[SevenNet-0+D3(BJ) (machine-learned potential)] ZrTiO4 (space group Cmmm), -2.4% biaxial strain in the (100) plane: energy relative to the unstrained cell = 20.98 meV/atom, mean in-plane stress, positive in tension = -12.41 GPa
[SevenNet-l3i5 (machine-learned potential)] Sb4 Si2 Sr3 (space group C2/c, no. 15): bulk modulus = 30 GPa